Compound, Symmetry, Case, Method, Electronic DOS in a window of about ±0.2 eV centered on the Fermi energy [states/eV per atom]
orthorhombic ZrTiN, Cmmm, +2% uniaxial strain along [010], DFT (r2SCAN), 0.523